HISS gives an O vacancy with added NH near the interface of amorphous SiO<sub>2</sub> on amorphous InGaZnO<sub>4</sub> (1.3 Å into the amorphous InGaZnO4 from interface 1) (remark: one site in one model; shallow levels aren't counted; the passivant doesn't stay bonded at the defect; includes a wider rearrangement of the stack) a preferred charge state for a Fermi level at the valence band top of amorphous InGaZnO<sub>4</sub> of 4 e and an equilibrium defect charge in the n-type limit, E<sub>F</sub> = E<sub>C</sub> of amorphous InGaZnO<sub>4</sub> of 0.00 e.
TASK predicts that V_O near the a-HfO<sub>2</sub>/a-InGaZnO<sub>4</sub> interface (6.3 Å into the amorphous InGaZnO4 from interface 1, at a site bonded to 2 Ga + 1 In) (remark: one site in one model; shallow levels aren't counted; a nearby site is lower; a lower state of another sort isn't counted; includes a wider rearrangement of the stack; a lower structure may be missing) has a preferred charge state for a Fermi level at the valence band top of amorphous InGaZnO<sub>4</sub> of 2 e and an equilibrium defect charge in the n-type limit, E<sub>F</sub> = E<sub>C</sub> of amorphous InGaZnO<sub>4</sub> of 0.00 e.
r²SCAN predicts that V_O–S complex near the a-Al<sub>2</sub>O<sub>3</sub>/a-InGaZnO<sub>4</sub> interface (5.1 Å into the amorphous Al2O3 from interface 1) (remark: one site in one model; shallow levels aren't counted; includes a wider rearrangement of the stack) has a preferred charge state for a Fermi level at the valence band top of amorphous InGaZnO<sub>4</sub> of 4 e and an equilibrium defect charge in the n-type limit, E<sub>F</sub> = E<sub>C</sub> of amorphous InGaZnO<sub>4</sub> of 0.00 e.